{"formula": "tetragonal NiCrN₂", "sg": "I-42d", "xc": "DFT (r2SCAN)", "real part of the dielectric constant at a wavelength of 633 nm": 5.5, "ε″(633 nm)": 16}
{"formula": "tetragonal Ta₃W₂Mo", "sg": "P4/mmm", "xc": "DFT (r2SCAN)", "real part of the dielectric constant at a wavelength of 633 nm": -3.2, "ε″(633 nm)": 15}
{"formula": "hexagonal La₂NiPdSb₂", "sg": "P-6m2", "xc": "DFT (r2SCAN)", "real part of the dielectric constant at a wavelength of 633 nm": 3.1, "ε″(633 nm)": 17}
{"formula": "rhombohedral Ta₇Mo", "sg": "R-3m", "xc": "DFT (r2SCAN)", "real part of the dielectric constant at a wavelength of 633 nm": -2.5, "ε″(633 nm)": 12}
{"formula": "YRu6P4", "sg": "P-6m2", "xc": "DFT (r2SCAN)", "real part of the dielectric constant at a wavelength of 633 nm": 6.2, "ε″(633 nm)": 22}
{"formula": "orthorhombic TiIr", "sg": "Amm2", "xc": "DFT (r2SCAN)", "real part of the dielectric constant at a wavelength of 633 nm": 7.6, "ε″(633 nm)": 26}
{"formula": "tetragonal RhIrPt₂", "sg": "P4mm", "xc": "DFT (r2SCAN)", "real part of the dielectric constant at a wavelength of 633 nm": -28, "ε″(633 nm)": 29}
{"formula": "orthorhombic Ti₂IrPt", "sg": "Cmmm", "xc": "DFT (r2SCAN)", "real part of the dielectric constant at a wavelength of 633 nm": 4.1, "ε″(633 nm)": 27}